DFT results

LiTlHg2I6 (R-3) | r2SCAN+rVV10 | nearest neighbours (Hg–I) 2.73 Å | nearest neighbours (Li–I) 2.95 Å | nearest neighbours (Tl–I) 3.41 Å
Lu2Ni3Si5 (Ibam) | r2SCAN | nearest neighbours (Ni–Si) 2.23 Å | nearest neighbours (Lu–Si) 2.80 Å
Sr2ZnBi5 (I4mm) | r2SCAN+rVV10 | nearest neighbours (Zn–Bi) 2.95 Å | nearest neighbours (Bi–Bi) 3.44 Å | nearest neighbours (Sr–Bi) 3.51 Å
Zr2FeSi2 (Immm) | r2SCAN | nearest neighbours (Fe–Si) 2.36 Å | nearest neighbours (Zr–Si) 2.78 Å
KRaVS4 (P21/m) | r2SCAN+rVV10 | nearest neighbours (V–S) 2.13 Å | nearest neighbours (Ra–S) 3.21 Å | nearest neighbours (K–S) 3.26 Å
NiCuAuZn (F-43m) | r2SCAN | nearest neighbours (Cu–Au) 2.58 Å | nearest neighbours (Ni–Zn) 2.58 Å
CaMgAu2 (R-3m) | r2SCAN | nearest neighbours (Mg–Au) 2.77 Å | nearest neighbours (Ca–Au) 3.03 Å
KScSiSe4 (P21/m) | r2SCAN+rVV10 | nearest neighbours (Si–Se) 2.23 Å | nearest neighbours (Sc–Se) 2.68 Å | nearest neighbours (K–Se) 3.15 Å
TlRuO4Cl (C2/m) | r2SCAN+rVV10 | nearest neighbours (Ru–O) 1.68 Å | nearest neighbours (Tl–O) 2.37 Å | nearest neighbours (Tl–Cl) 2.58 Å
KSm(SO4)2·H2O (P21/c) | r2SCAN | nearest neighbours (H–O) 0.97 Å | nearest neighbours (S–O) 1.47 Å | nearest neighbours (Sm–O) 2.36 Å | nearest neighbours (K–O) 2.78 Å
LaY4Pd5 (P4/mmm) | r2SCAN | nearest neighbours (Y–Pd) 2.98 Å | nearest neighbours (La–Pd) 3.22 Å
FeNiGe4 (I4/mcm) | r2SCAN | nearest neighbours (Fe–Ge) 2.52 Å | nearest neighbours (Ni–Ge) 2.56 Å
ScZr4Ti (C2/c) | r2SCAN | nearest neighbours (Zr–Ti) 2.91 Å | nearest neighbours (Sc–Zr) 3.05 Å
Y3CoIn3Sn2 (P-62m) | r2SCAN | nearest neighbours (Co–In) 2.79 Å | nearest neighbours (Y–Co) 2.90 Å | nearest neighbours (In–Sn) 2.97 Å
MnAuSn (F-43m) | r2SCAN | nearest neighbours (Au–Sn) 2.75 Å | nearest neighbours (Mn–Au) 2.75 Å
Mg4PdAg (F-43m) | r2SCAN | nearest neighbours (Mg–Pd) 2.62 Å | nearest neighbours (Mg–Ag) 2.79 Å
BaMg2Cu2 (C2/m) | r2SCAN | nearest neighbours (Cu–Cu) 2.52 Å | nearest neighbours (Mg–Cu) 2.72 Å | nearest neighbours (Ba–Cu) 3.15 Å
AgRhPuO6 (C2/c) | r2SCAN | nearest neighbours (Pu–O) 1.96 Å | nearest neighbours (Rh–O) 1.98 Å | nearest neighbours (Ag–O) 2.18 Å
BaZn2InSn (P4/nmm) | r2SCAN | nearest neighbours (Zn–Sn) 2.73 Å | nearest neighbours (Zn–In) 2.82 Å | nearest neighbours (Ba–Sn) 3.56 Å
quadruple perovskite CeCu3Fe4O12 | r2SCAN+U | nearest neighbours (Cu–O) 1.89 Å | nearest neighbours (Fe–O) 1.99 Å | nearest neighbours (Ce–O) 2.57 Å
Cr3Mn3Ni16Si7 (R3m) | r2SCAN | nearest neighbours (Ni–Si) 2.24 Å | nearest neighbours (Mn–Ni) 2.61 Å | nearest neighbours (Cr–Ni) 2.64 Å
C14H10N2O2 (P-1) | r2SCAN+rVV10 | nearest neighbours (C–H) 1.08 Å | nearest neighbours (C–O) 1.21 Å | nearest neighbours (C–N) 1.32 Å | nearest neighbours (C–C) 1.38 Å
Li14Cu2S9 (P-3) | r2SCAN | nearest neighbours (Cu–S) 2.30 Å | nearest neighbours (Li–S) 2.42 Å
Tl2LaHoS4 (P2/m) | r2SCAN+rVV10 | nearest neighbours (Ho–S) 2.74 Å | nearest neighbours (La–S) 2.86 Å | nearest neighbours (Tl–S) 3.18 Å
In8SnBi6 (R-3) | r2SCAN+rVV10 | nearest neighbours (In–Bi) 3.10 Å | nearest neighbours (Sn–Bi) 3.17 Å
Ba2CaIr4Ge4 (Cmcm) | r2SCAN | nearest neighbours (Ir–Ge) 2.39 Å | nearest neighbours (Ca–Ir) 3.02 Å | nearest neighbours (Ba–Ge) 3.45 Å
SrAlGe (P-6m2) | r2SCAN | nearest neighbours (Al–Ge) 2.48 Å | nearest neighbours (Sr–Al) 3.44 Å
Ca3Ag4Sn7 (C2/m) | r2SCAN | nearest neighbours (Ag–Sn) 2.69 Å | nearest neighbours (Sn–Sn) 2.87 Å | nearest neighbours (Ca–Sn) 3.31 Å | nearest neighbours (Ca–Ag) 3.34 Å
CoFeAlS4 (P4122) | r2SCAN | nearest neighbours (Co–S) 2.27 Å | nearest neighbours (Fe–S) 2.30 Å | nearest neighbours (Al–S) 2.39 Å
Mg3Cu4Al7 (C2/m) | r2SCAN | nearest neighbours (Cu–Al) 2.45 Å | nearest neighbours (Mg–Cu) 2.73 Å
Na3As-type Rb3Sb | r2SCAN+rVV10 | nearest neighbours (Rb–Sb) 3.64 Å | nearest neighbours (Rb–Rb) 3.70 Å
La4Ni2GaGe4 (C2/m) | r2SCAN | nearest neighbours (Ni–Ge) 2.40 Å | nearest neighbours (Ga–Ge) 2.92 Å | nearest neighbours (La–Ge) 3.08 Å